hexagonal InGaO₃ (0001)/hexagonal GaN (0001)A interface by r2SCAN+rVV10 → work of separation 2.84 J/m², shortest distance across 1.83 Å, interface dipole 2.20 eV
TaN (101̄1) [P6̄2m]/CsCl-type TiRe (110) interface by r2SCAN+rVV10 → work of separation 4.20 J/m², shortest distance across 2.00 Å, contact potential -0.68 eV
Fm-3m Co2FeGa(100) on I4/mmm Gd2BiO2(001) by r2SCAN+rVV10 → work of separation 2.86 J/m², shortest distance across 2.61 Å, contact potential -1.07 eV
monoclinic SrNb₂O₆ (101)/hexagonal BeO (101̄0) interface by r2SCAN+rVV10 → work of separation 0.80 J/m², shortest distance across 1.65 Å, interface dipole -0.20 eV
X2 oxyorthosilicate-type Y₂SiO₅ (1̄11)/Pd (111) interface by r2SCAN+rVV10 (remark: this method failed a lab check: a work of adhesion's change between two substrates) → work of separation 1.20 J/m², work of adhesion (at most twice the metal's surface energy) 1.20 J/m², contact angle 112 degrees
spinel-type ZnGa₂O₄ (001)/Rh (111) interface by r2SCAN+rVV10 (remark: this method failed a lab check: a work of adhesion's change between two substrates) → work of separation 1.37 J/m², work of adhesion (at most twice the metal's surface energy) 1.37 J/m², contact angle 119 degrees
cubic ThO₂ (111)/hexagonal Sc₂O₂S (0001) interface by r2SCAN+rVV10 → work of separation 0.98 J/m², shortest distance across 1.97 Å, interface dipole -0.58 eV
tetragonal AgInS₂ (103)/tetragonal CuGaSe₂ (103) interface, coincidence cell 3 by r2SCAN+rVV10 → work of separation 1.63 J/m², shortest distance across 2.25 Å, interface dipole 0.53 eV